Calculated properties

Task: estimate the PBE result for tetragonal LuTaO$_{4}$ (P-4m2, No. 115) (remark: doubtful: it includes the strain energy of another functional's geometry).
Answer: E$_{form}$ -3.1 eV per atom

Q: What does PBE give for 2H-ZnS?
A: The E$_{form}$ is -0.8 eV per atom.
In the lab, ZnS (phase not stated) shows a formation enthalpy of -48.5 kcal/mol, or -1.05 eV/atom (298 K).

Q: What does LDA give for trigonal ordered MoTe$_{0.5}$Se$_{0.5}$ (P3m1, No. 156) (remark: doubtful: it includes the strain energy of another functional's geometry)?
A: The E$_{form}$ is 0.1 eV per atom.

Q: What does MACE-MPA-0 (machine-learned potential) give for TiVSi2 (Pmm2)?
A: The E$_{form}$ is -0.4 eV per atom.

Q: What does r2SCAN give for cubic GeSnO$_{3}$ (Pm-3m, No. 221)?
A: The E$_{form}$ is -1.1 eV per atom.

Task: estimate the PBE result for monoclinic Ta$_{3}$WSi$_{2}$ (C2, No. 5).
Answer: E$_{form}$ -0.4 eV per atom

Q: What does PBEsol give for rhombohedral Mg2Pb2TeSe3 (R3m)?
A: The E$_{form}$ is -0.6 eV per atom.

Task: estimate the PBE result for tetragonal BaPr$_{2}$FeS$_{5}$ (I4/mcm, No. 140).
Answer: E$_{form}$ -2.0 eV per atom

Task: estimate the revTPSS result for rhombohedral SrLaFe$_{2}$O$_{6}$ (R32, No. 155) (remark: doubtful: it includes the strain energy of another functional's geometry).
Answer: E$_{form}$ -2.3 eV per atom

Q: What does SevenNet-l3i5 (machine-learned potential) give for trigonal ordered Ga$_{0.75}$Al$_{0.25}$As$_{0.25}$Sb$_{0.75}$ (P3m1, No. 156)?
A: The E$_{form}$ is -0.2 eV per atom.

Task: estimate the PBE result for trigonal Ga$_{2}$YB$_{3}$N$_{6}$ (P3m1, No. 156).
Answer: E$_{form}$ -0.3 eV per atom

Q: What does PBE give for orthorhombic HfZrNiGe$_{4}$ (Cmcm, No. 63)?
A: The E$_{form}$ is -0.5 eV per atom.

Q: What does r2SCAN give for tetragonal BaTaPO$_{2}$ (P4/mmm, No. 123)?
A: The E$_{form}$ is -2.2 eV per atom.

Task: estimate the PBEsol result for tetragonal AuGaSeTe (P4mm, No. 99).
Answer: E$_{form}$ 0.0 eV per atom

Q: What does PBE give for Fe2Co7Ni (P3m1)?
A: The E$_{form}$ is 0.0 eV per atom.

Task: estimate the PBE+D3(BJ) result for trigonal ordered MoS$_{0.75}$Se$_{0.5}$Te$_{0.75}$ (P3m1, No. 156).
Answer: E$_{form}$ -0.6 eV per atom

Q: What does PBEsol give for monoclinic ordered Ta$_{0.25}$Nb$_{0.75}$N (C2, No. 5)?
A: The E$_{form}$ is -1.3 eV per atom.

Task: estimate the LDA result for tetragonal InGe (I-4m2, No. 119).
Answer: E$_{form}$ 0.2 eV per atom

Task: estimate the rSCAN result for monoclinic Na$_{2}$MoO$_{3}$ (C2/m, No. 12) (remark: doubtful: it includes the strain energy of another functional's geometry).
Answer: E$_{form}$ -2.0 eV per atom

Task: estimate the MACE-MPA-0+D3(BJ) (machine-learned potential) result for monoclinic ordered HfS$_{0.25}$Se$_{1.75}$ (Cm, No. 8).
Answer: E$_{form}$ -1.4 eV per atom

Task: estimate the PBE+D3(BJ) result for tetragonal AuInSn (I4mm, No. 107).
Answer: E$_{form}$ -0.1 eV per atom

Q: What does PET-OMat-S (machine-learned potential) give for cubic ordered ZrCoSb$_{0.75}$P$_{0.25}$ (P-43m, No. 215)?
A: The E$_{form}$ is -0.8 eV per atom.

Q: What does r2SCAN give for orthorhombic ThAu (Cmcm, No. 63)?
A: The E$_{form}$ is -0.7 eV per atom.

Task: estimate the LDA result for monoclinic ordered ScSbSe$_{0.5}$Te$_{2.5}$ (Cm, No. 8).
Answer: E$_{form}$ -0.7 eV per atom

Task: estimate the PET-MAD-S 1.6 (machine-learned potential) result for rhombohedral TaW (R-3m, No. 166).
Answer: E$_{form}$ 0.4 eV per atom

Q: What does PBE give for Ba2Zr2Se3Te3 (Amm2)?
A: The E$_{form}$ is -1.5 eV per atom.

Q: What does PET-MAD-S 1.6 (machine-learned potential) give for orthorhombic Cd$_{3}$Cu$_{5}$ (Pmm2, No. 25)?
A: The E$_{form}$ is 0.1 eV per atom.

Q: What does r2SCAN give for trigonal InBP$_{2}$ (P3m1, No. 156)?
A: The E$_{form}$ is 0.1 eV per atom.

Q: What does PBEsol give for cubic Sr$_{2}$TaTiO$_{6}$ (Fm-3m, No. 225)?
A: The E$_{form}$ is -3.2 eV per atom.

Q: What does LAK give for cubic ordered Sn$_{0.5}$Ge$_{0.5}$O$_{2}$ (F-43m, No. 216)?
A: The E$_{form}$ is -1.6 eV per atom.

Task: estimate the PBE+D3(BJ) result for W3TaSe6Te2 (Pmm2).
Answer: E$_{form}$ -0.5 eV per atom

Q: What does r2SCAN give for monoclinic TiSn2GeS4Se4 (C2)?
A: The E$_{form}$ is -0.6 eV per atom.